When SiClF* -> SiF* + Cl* on δ-Ni2Si(100) with Ni termination, in the b < a < c setting is calculated with r²SCAN+rVV10//rev-vdW-DF2 (remark: the same calculation in rev-vdW-DF2 missed its lab check), the reaction barrier measured from the adsorbed reactant is 0.24 eV. We ran r²SCAN+rVV10 on (In, F) co-substituted perovskite SrTiO3 (1 In on Ti sites and 1 F on O sites per 4 formula units) (lowest arrangement found, stress-free, space group P1, pseudocubic axes a ≤ b ≤ c) (remark: not checked against measurements) and found that its a is 3.905 angstrom, its unit-cell edge length b is 3.981 angstrom, its c-axis lattice constant is 3.993 angstrom, its V_f.u. is 62.08 Å^3, its average bond angle at the anions bridging octahedra is 165.9 ° and its maximum lattice angle deviation from 90° is 0.2 °. We ran r²SCAN+rVV10 on rescaled rev-vdW-DF2 geometries on the Ti(0001) slab with a single Ta-for-Ti substitution at 2.2 Å depth (remark: the same calculation in rev-vdW-DF2 missed its lab check on pure metals; magnetic, but relaxed without spin; reference state: magnetic, but relaxed without spin) and found that its solute segregation energy (zero at the corresponding site 4.5 Å deep, negative where this site is more stable) is -0.03 eV. When the F–Ga pair (neutral atoms, isolated) (lowest electronic state found, relative to the separate atoms) is calculated with scalar-relativistic ωB97M-V (remark: not checked against measurements), the pair potential V(r) at r = 0.15 Å is 9414.6 eV, the pair potential V(r) at r = 0.2 Å is 5363.9 eV, the pair potential V(r) at r = 0.25 Å is 3399.0 eV, the pair potential V(r) at r = 0.3 Å is 2280.8 eV, the pair potential V(r) at r = 0.35 Å is 1535.4 eV and the pair potential V(r) at r = 0.4 Å is 1058.5 eV. We ran transition-state theory on rev-vdW-DF2//r²SCAN+rVV10 on the reaction O-H* + MoO2Cl2 → O-MoO2Cl* + HCl at a full inhibitor layer of butanethiol (bound by BuSH + OH* → C4H9S* + H2O; 3.1 per nm²), less one molecule per cell, on a-Ta2O5 slab with 4.7 surface OH per nm² (1.27 nm² cell, gas at 10 Pa) (remark: not checked against measurements; an unconfirmed saddle; one patch of a glass that a learned potential made; the slab has a lower form; with estimated vibrations) and found that its activation energy for reaction out of the adsorbed state from the Arrhenius equation at 400 °C is 0.52 eV, its log10 of the forward rate constant from the adsorbed state (s⁻¹) at 400 °C is 9.3, its log10 of the reverse rate constant in s⁻¹ at 400 °C is 12.5 and its log10 of the reactive uptake coefficient at 400 °C is -2.8. When rutile TiO2 with 2 Ti replaced by Bi and 1 oxygen vacancy in a supercell of 12 formula units (lowest arrangement found, stress-free, space group P1, the ideal rutile cell's axes a ≤ b, single domain at 0 K and fixed strain) is calculated with DFT-LDA (remark: the same calculation in r2SCAN+rVV10 missed its lab check; the rutile cell is partly reconstructed; the rutile cell can't hold a distortion that may lower it; functionals disagree on whether it's polar; the cell is polar, so this may be a frozen ferroelectric's response; undoped rutile TiO2 comes out much too soft), the lowest principal value of the static dielectric constant κ is 44.7, the second-largest principal static dielectric constant is 50.7 and the largest principal zero-frequency dielectric constant is 55.4. We ran PBEsol + transition-state theory with r²SCAN vibrations on the Si monovacancy on C49 HfSi2(021) with Si termination (ideal cut) (remark: the same calculation in r2SCAN missed its lab check on pure metals' adatoms; another, rearranged cut of this plane is lower; this ideal face wouldn't be stable in equilibrium) and found that its log10 of the single-defect diffusivity transverse to [100] in cm² s⁻¹ at 300 °C is -16.5, its log10 surface mass diffusivity δD [cm³/s], stoichiometric crystal, across [100], 100 °C is -41.3, its log10 surface mass diffusivity δD [cm³/s], stoichiometric crystal, across [100], 300 °C is -30.2 and its log10 surface mass diffusivity δD [cm³/s], stoichiometric crystal, across [100], 400 °C is -27.1. We ran ωB97X-D3(BJ) on gaseous RuH(SiH3)(tmm)(CO)2 (tmm: trimethylenemethane) (remark: a species has a lower, rearranged form) and found that its magnitude of the dipole moment is 1.78 D.